compound	space group	functional	result
Y₃Ag	Immm, #71	DFT-r2SCAN	ρλ product along the least favorable axis 20.4 ×10⁻¹⁶ Ω m²
Ca8Pt2Cu	Cm	DFT-r2SCAN	elastic constant C46 3.6 GPa
Li4SrAs2	R-3m	DFT-r2SCAN	effective hole mass parallel to the ab plane 0.42 m₀; hole effective mass along [001] 1.6 m₀
C5H6AgNO3	P21	r2SCAN+rVV10	avg. Bader vol. (Ag) 19.6 Å^3; avg. Bader vol. (C) 7.0 Å^3; avg. Bader vol. (O) 15.8 Å^3; avg. Bader vol. (N) 13.2 Å^3; avg. Bader vol. (H) 5.6 Å^3
In2USnTe4	P2/m	r2SCAN+rVV10	mean atoms-in-molecules (AIM) charge on In 0.57 e; mean atoms-in-molecules (AIM) charge on U 1.67 e; mean atoms-in-molecules (AIM) charge on Sn 0.69 e; mean atoms-in-molecules (AIM) charge on Te -0.87 e
MgPt₄Zn₈	I4/mmm, #139	DFT-r2SCAN	EFG tensor eigenvalue V_zz for Mg 0.64 ×10²¹ V/m²; asymmetry parameter η of the Mg EFG tensor 0.00; abs(C_Q) for Mg 3.06 MHz; highest-frequency Mg NQR line 0.917 MHz
Ca3IrIn3Ge2	P-62m	DFT-r2SCAN	imaginary dielectric function ε_2 (interband only) at 3 eV 13; imaginary dielectric function ε_2 (interband only) at 5 eV 6.1
Bi₂MgCoO₆	P2₁/c, #14	r2SCAN+U	density ρ 8.74 g/cm3